First-principles data

Within PBE+D3, a sheet of In2GaSe3 (remark: doubtful) is found to have an ionisation energy of 5.6 eV.
A neutral S vacancy (site 1 of 2) in NiPS3 (space group C2/m) (30-atom cell) was studied in rev-vdW-DF2, where its maximum host-atom displacement equals 0.327 Å.